Within MACE-MPA-0 (machine-learned potential), ReSnS2Se2 (Cm) (remark: doubtful: it includes the strain energy of another functional's geometry) is found to have an E_f of -0.19 eV atom⁻¹.
Zn2Nb (Fd-3m) was studied in optB88-vdW (remark: doubtful: it includes the strain energy of another functional's geometry), where its E_f equals -0.12 eV atom⁻¹.
Within PBE+D3(BJ), ScIn2P2Bi (P-6m2) is found to have an E_f of 0.13 eV atom⁻¹.
Within r2SCAN, Pb2ZnO3 (C2/m) is found to have an E_f of -1.27 eV atom⁻¹.
Al2Sc3Y2N7 (R3m) was studied in PET-OMAD-S+D3(BJ) (machine-learned potential), where its E_f equals -1.82 eV atom⁻¹.
Within PBE+U, MnHfBa2O6 (P4/mmm) is found to have an E_f of -3.11 eV atom⁻¹.
Bi2SnPb (R3m) was studied in LDA, where its E_f equals 0.10 eV atom⁻¹.
Co3NiC2 (Pm) was studied in LDA (remark: doubtful: it includes the strain energy of another functional's geometry), where its E_f equals 0.02 eV atom⁻¹.
Zn2SnO3 (C2) was studied in PBE, where its E_f equals -1.25 eV atom⁻¹.
GeSc2SeTe3 (Imm2) was studied in PET-OMat-S (machine-learned potential), where its E_f equals -0.89 eV atom⁻¹.
In4TeSe2S (P3m1) was studied in SevenNet-0+D3(BJ) (machine-learned potential), where its E_f equals -0.45 eV atom⁻¹.
Within PBEsol, AlScYN3 (P3m1) is found to have an E_f of -1.63 eV atom⁻¹.
Within MACE-MPA-0+D3(BJ) (machine-learned potential), AgSe2NbO7 (Cmcm) is found to have an E_f of -1.42 eV atom⁻¹.
HfZr2TiO8 (P-4m2) was studied in r2SCAN (remark: doubtful: it includes the strain energy of another functional's geometry), where its E_f equals -3.62 eV atom⁻¹.
Within r2SCAN, In6PAs2Sb3 (Cm) is found to have an E_f of -0.06 eV atom⁻¹.
Within r2SCAN, SnAs2Te4 (I-4m2) is found to have an E_f of 0.07 eV atom⁻¹.
Within r²SCAN+rVV10, VHf3Si8 (C222) (remark: doubtful: it includes the strain energy of another functional's geometry) is found to have an E_f of -0.46 eV atom⁻¹.
Heusler SnCuNi2 was studied in PBE, where its E_f equals -0.14 eV atom⁻¹.
WTeS6 (P4/mmm) was studied in PET-MAD-S 1.6 (machine-learned potential), where its E_f equals 0.40 eV atom⁻¹.
Experimentally, AlSb (F-43m) has a formation enthalpy of -50.2 kJ/mol (zincblende, 300 K). zinc blende aluminium antimonide was studied in SevenNet-0 (machine-learned potential), where its E_f equals -0.19 eV atom⁻¹.
ZrGe3O8 (Cm) was studied in SevenNet-l3i5 (machine-learned potential), where its E_f equals -1.93 eV atom⁻¹.
Within PBE+U, Cr2Co2SrO8 (R-3) is found to have an E_f of -1.87 eV atom⁻¹.
Within PBE, Ga3InN2Sb2 (R3m) is found to have an E_f of 0.21 eV atom⁻¹.
Ga6PAs3Sb2 (P3m1) was studied in MACE-MPA-0 (machine-learned potential), where its E_f equals -0.04 eV atom⁻¹.